Calculated properties

* Y4Pt3Ga in Pmm2, +2% biaxial strain in the (001) plane, other dimensions held: r²SCAN computed band gap 0.00 eV
* C13H11Br2N2Sb in Cm, +1% biaxial strain in the (001) plane: HSE (remark: doubtful: the cell may not be fully relaxed) electron effective mass 3.44 m_e
* monoclinic Ag7Cu in C2/m, monoclinic: GGA-PBEsol density of states within about 0.2 eV of the Fermi level 0.253 states/eV per atom
* tetragonal Ni3Cd in I4/mmm, tetragonal: PET-OMat-S (machine-learned potential) shear modulus (Hill average) 48.39 GPa, Young's modulus (Hill average) 131.4 GPa, elastic constant C11 187.3 GPa, elastic constant C12 137.7 GPa, elastic constant C13 134.9 GPa, elastic constant C33 191.9 GPa
* cubic TaSn in F-43m, cubic: MACE-MPA-0 (machine-learned potential) formation energy 1.56 eV/atom
* orthorhombic C6H5I2N in P212121, orthorhombic, under biaxial strain of +2% in the (010) plane, other dimensions fixed: CHGNet 0.3.0+D3(BJ) (machine-learned potential) energy relative to the unstrained cell 0.589 meV/atom, mean in-plane stress, positive in tension 0.294 GPa
* tetragonal Ta2CrRu in P4/mmm, tetragonal: r²SCAN lattice constant a 3.109 Å, lattice constant c 6.259 Å, density 14.14 g/cm³, mean distance to the nearest neighbour 2.680 Å
* Zr2Pt2GaBi in I-42d, +1% biaxial strain in the (110) plane: PET-OMAD-S (machine-learned potential) volume 21.2 Å³/atom